[r2SCAN] C in Fd-3m, in tension along [110], other stresses relaxed (remark: past the first instability in r2SCAN): spacing of the C-C neighbours stretched most by the load at 20% strain in tension = 1.757 Å, spacing of the C-C neighbours stretched most by the load at 22.5% strain in tension = 1.787 Å, spacing of the C-C neighbours stretched most by the load at 25% strain in tension = 1.818 Å, spacing of the C-C neighbours stretched most by the load at 27.5% strain in tension = 1.849 Å, spacing of the C-C neighbours stretched most by the load at 30% strain in tension = 1.881 Å